Simulation summary

compound & symmetry & case & functional & remark & result \\
\hline
adsorbed CH$_3$CHCH$_2$ on Si-terminated TaSi$_2$(10$\bar{1}$2) & - & - & r2SCAN+rVV10//rev-vdW-DF2 & the same calculation in rev-vdW-DF2 missed its lab check & surface binding energy of the adsorbate, E$_b$ (negative if bound) -1.23 eV; formation energy relative to CH$_4$(g) and H$_2$(g) 1.94 eV \\
Os & P63/mmc & free-standing 4.97 nm thick (0001) film, 23 atomic layers & PBEsol on rescaled r2SCAN geometries & this method missed its lab check on elements' work functions & work function Φ 5.45 eV \\
Ni(111) with adsorbed AlHCl$_2$ & - & - & optB88-vdW//rev-vdW-DF2 & the same calculation in rev-vdW-DF2 missed its lab check; some starts fell apart, so it may be short-lived & surface binding energy of the adsorbate, E$_b$ (negative if bound) -1.73 eV; formation energy relative to Al(s), HCl(g) and H$_2$(g) -3.64 eV \\
acetylacetone (enol) adsorbed on TiN(111), with a full layer of O in the places of the next N, and H on one O in three & - & undissociated, 1.08 molecules/nm² & RPA@PBEsol//r2SCAN+rVV10 & not checked against measurements; an idealized termination & adsorption energy, negative when adsorption is favourable -0.90 eV \\
gas-phase reaction CH2CHCHCO → CH2CHCH + CO & - & - & CCSD(T)//PBE0-D3(BJ) & not checked against measurements; a large T1 diagnostic; a species has a lower, rearranged form & Δ$_r$H(298 K) 264.9 kJ mol⁻¹ \\
electron-induced heterolytic cleavage GaH$_3$ → GaH$_2$⁺ + H⁻ in the gas phase & - & - & ωB97M-V//ωB97X-D3(BJ) & not checked against measurements & thermodynamic energy threshold E$_{thr}$ at 0 K 9.60 eV \\
amorphous 5:1:6 indium-gallium-zinc oxide & - & O atom (bonded to 2 In and 1 Ga; 2.59 Å from the defect) at interstitial H (charge -1; as H on metal; nearest metals Ga at 1.6 Å, Ga at 2.4 Å, Zn at 2.4 Å, Zn at 2.9 Å and In at 3.2 Å) & HSE06 on r2SCAN geometries & such values missed their lab check; a learned potential made the glass; usually not the lowest form at this charge & ¹⁷O NMR quadrupolar coupling parameter C_Q 5.41 MHz \\
the gas-phase abstraction SiH2Cl2 + SiCl3 → SiH2Cl + SiCl4 & - & - & PW6B95-D3(BJ)//ωB97X-D3(BJ) & - & Δ$_r$H(298 K) 9.0 kJ mol⁻¹ \\
SiFCH3* → SiCH3* + F* on the Si-terminated NiSi2(111) surface & - & - & r2SCAN+rVV10//rev-vdW-DF2 & not checked against measurements & surface reaction energy ΔE, each adsorbate in its own cell -0.32 eV \\
isolated Ti atom on free-standing monolayer 1H-MoS$_2$ stretched biaxially by 4%, with two closest-spaced S vacancies on opposite faces & - & - & r2SCAN+rVV10 & this method missed its lab check & E$_{ads}$ at the most favorable site, referenced to the isolated atom, positive for binding 5.43 eV; E$_{TS}$ − E$_{free}$ atom for penetration through the sheet -3.49 eV; ΔE at the most stable site vs. bulk Ti -0.55 eV; energy at the through-sheet saddle point with respect to bulk titanium 1.38 eV; energy at the global minimum site vs. adatom on the pristine sheet -2.48 eV; energy at the top of the pass-through path measured from the adatom state on the pristine monolayer -0.54 eV \\
zinc-blende CdS & F-43m & interstitial Ti & DFT (r2SCAN) & - & titanium Bader net charge at a total defect charge of +4 1.80 e; titanium Bader net charge at a total defect charge of +3 1.62 e; titanium Bader net charge at a total defect charge of +2 1.35 e \\
amorphous In-Ga mixed oxide with a molar In-to-Ga ratio of 1:1 & - & In atom (bonded to 5 O at 2.09 to 2.31 Å), quenched sample no. 2, free of defects & DFT (r2SCAN) & such values missed their lab check, which had only other elements; a learned potential made the glass & quadrupole coupling constant C_Q of ¹¹⁵In -223 MHz; EFG asymmetry parameter η 0.14 \\